Simulation summary

TiSeS4 in P2/m, -3.6% biaxial strain in the (100) plane by rev-vdW-DF2 → E_onset (α = 10 μm⁻¹) 0.918 eV, 589 nm reflectivity 40.46 %, 589 nm refractive index 3.673, extinction coefficient k at 589 nm 1.685, 193 nm refractive index 0.727, extinction coefficient k at 193 nm 1.881
BaSc2Te4O12 in P-1, -3.6% uniaxial strain along [100], other dimensions held by r2SCAN meta-GGA → E_onset (α = 10 μm⁻¹) 4.174 eV, 589 nm reflectivity 12.19 %, 589 nm refractive index 2.073, extinction coefficient k at 589 nm 0.000, 193 nm refractive index 2.348, extinction coefficient k at 193 nm 1.236
MgGa2GeO6 in R-3 by DD-RSH-CAM → E_onset (α = 10 μm⁻¹) 7.795 eV, 589 nm reflectivity 6.908 %, 589 nm refractive index 1.713, extinction coefficient k at 589 nm 0.000, 193 nm refractive index 1.883, extinction coefficient k at 193 nm 0.000
Aurivillius-phase barium bismuth niobate by rev-vdW-DF2 → E_onset (α = 10 μm⁻¹) 3.101 eV, 589 nm reflectivity 23.03 %, 589 nm refractive index 2.845, extinction coefficient k at 589 nm 0.008, 193 nm refractive index 1.794, extinction coefficient k at 193 nm 1.317
Cd5Be3S7Te in Cm by HSE06 hybrid DFT → E_onset (α = 10 μm⁻¹) 3.951 eV, 589 nm reflectivity 17.18 %, 589 nm refractive index 2.416, extinction coefficient k at 589 nm 0.000, 193 nm refractive index 2.582, extinction coefficient k at 193 nm 1.427
MgLi2SiS4 in I-42m by B3LYP → E_onset (α = 10 μm⁻¹) 5.719 eV, 589 nm reflectivity 12.46 %, 589 nm refractive index 2.091, extinction coefficient k at 589 nm 0.000, 193 nm refractive index 3.051, extinction coefficient k at 193 nm 0.558
NaCaAs in F-43m by r2SCAN meta-GGA → E_onset (α = 10 μm⁻¹) 2.441 eV, 589 nm reflectivity 24.78 %, 589 nm refractive index 2.983, extinction coefficient k at 589 nm 0.009, 193 nm refractive index 0.961, extinction coefficient k at 193 nm 1.557
SrCa4MgS6 in C2/m by MS-PBEl → E_onset (α = 10 μm⁻¹) 3.965 eV, 589 nm reflectivity 15.34 %, 589 nm refractive index 2.288, extinction coefficient k at 589 nm 0.000, 193 nm refractive index 2.628, extinction coefficient k at 193 nm 1.326
chalcopyrite cadmium silicon arsenide in I-42d by DFT (PBEsol) → E_onset (α = 10 μm⁻¹) 1.726 eV, 589 nm reflectivity 46.12 %, 589 nm refractive index 4.663, extinction coefficient k at 589 nm 1.596, 193 nm refractive index 1.237, extinction coefficient k at 193 nm 2.432
Sb2O3 (antimony trioxide) in R-3c by PBE0 → E_onset (α = 10 μm⁻¹) 4.543 eV, 589 nm reflectivity 15.65 %, 589 nm refractive index 2.309, extinction coefficient k at 589 nm 0.000, 193 nm refractive index 2.616, extinction coefficient k at 193 nm 1.308 [experiment: Sb2O3 (valentinite): refractive index = 2.35 (at 589 nm, orthorhombic)]
KNbO3 in Pm-3m, +1% uniaxial strain along [001] by rMGGAC → E_onset (α = 10 μm⁻¹) 2.970 eV, 589 nm reflectivity 18.79 %, 589 nm refractive index 2.530, extinction coefficient k at 589 nm 0.000, 193 nm refractive index 0.781, extinction coefficient k at 193 nm 0.460 [experiment: unstrained KNbO3 (Amm2): refractive index = 2.3]
Al2SSe2 in I41md, at 2 GPa by DFT (PBEsol) → E_onset (α = 10 μm⁻¹) 3.843 eV, 589 nm reflectivity 19.76 %, 589 nm refractive index 2.600, extinction coefficient k at 589 nm 0.001, 193 nm refractive index 2.182, extinction coefficient k at 193 nm 2.391
BeMg2SeTe2 in Imm2, -1.2% biaxial strain in the (010) plane by DFT (PBEsol) → E_onset (α = 10 μm⁻¹) 3.435 eV, 589 nm reflectivity 23.20 %, 589 nm refractive index 2.858, extinction coefficient k at 589 nm 0.039, 193 nm refractive index 1.631, extinction coefficient k at 193 nm 2.417
NaCuSe in Cmme, +2% biaxial strain in the (001) plane by DD-r²SCANH → E_onset (α = 10 μm⁻¹) 4.445 eV, 589 nm reflectivity 14.37 %, 589 nm refractive index 2.221, extinction coefficient k at 589 nm 0.000, 193 nm refractive index 1.937, extinction coefficient k at 193 nm 1.621
Ca2AlTaO6 in Fm-3m, on the lattice of Sr2AlTaO6 by HLE17 → E_onset (α = 10 μm⁻¹) 4.522 eV, 589 nm reflectivity 12.75 %, 589 nm refractive index 2.111, extinction coefficient k at 589 nm 0.000, 193 nm refractive index 1.990, extinction coefficient k at 193 nm 0.811
wurtz-stannite copper zinc silicon sulfide by HSE06 hybrid DFT → E_onset (α = 10 μm⁻¹) 4.197 eV, 589 nm reflectivity 18.07 %, 589 nm refractive index 2.478, extinction coefficient k at 589 nm 0.000, 193 nm refractive index 2.666, extinction coefficient k at 193 nm 1.325
Al2SSeTe in P1, P1 order with 62% unlike pairs by r²SCAN50 → E_onset (α = 10 μm⁻¹) 6.133 eV, 589 nm reflectivity 13.31 %, 589 nm refractive index 2.149, extinction coefficient k at 589 nm 0.000, 193 nm refractive index 3.215, extinction coefficient k at 193 nm 0.344
KCuGaF6 in C2 by HSE06 hybrid DFT → E_onset (α = 10 μm⁻¹) 8.127 eV, 589 nm reflectivity 2.308 %, 589 nm refractive index 1.358, extinction coefficient k at 589 nm 0.000, 193 nm refractive index 1.430, extinction coefficient k at 193 nm 0.000
delafossite silver aluminate in R-3m, -1.5% uniaxial strain along [11-20] by HLE16 → E_onset (α = 10 μm⁻¹) 3.747 eV, 589 nm reflectivity 12.58 %, 589 nm refractive index 2.099, extinction coefficient k at 589 nm 0.000, 193 nm refractive index 1.247, extinction coefficient k at 193 nm 1.039
LiCu3ZrTe4 in P-43m, +3.6% shear strain between [001] and [110] by HSE06 hybrid DFT → E_onset (α = 10 μm⁻¹) 2.866 eV, 589 nm reflectivity 24.89 %, 589 nm refractive index 2.991, extinction coefficient k at 589 nm 0.000, 193 nm refractive index 2.089, extinction coefficient k at 193 nm 1.663
CsIBr6 in R-3 by DFT (PBEsol) → E_onset (α = 10 μm⁻¹) 1.751 eV, 589 nm reflectivity 41.67 %, 589 nm refractive index 3.667, extinction coefficient k at 589 nm 1.835
SeO3 in P-421c by r2SCAN meta-GGA → E_onset (α = 10 μm⁻¹) 3.912 eV, 589 nm reflectivity 11.19 %, 589 nm refractive index 2.005, extinction coefficient k at 589 nm 0.000, 193 nm refractive index 1.974, extinction coefficient k at 193 nm 0.366
InScB2N4 in P3m1 by r2SCAN meta-GGA → E_onset (α = 10 μm⁻¹) 3.239 eV, 589 nm reflectivity 21.41 %, 589 nm refractive index 2.719, extinction coefficient k at 589 nm 0.095, 193 nm refractive index 2.530, extinction coefficient k at 193 nm 1.311
Hg2Zn2SeTe3 in P-4m2 by GW (G₀W₀@HSE06) → E_onset (α = 10 μm⁻¹) 2.016 eV, 589 nm reflectivity 31.77 %, 589 nm refractive index 3.469, extinction coefficient k at 589 nm 0.604, 193 nm refractive index 1.973, extinction coefficient k at 193 nm 1.974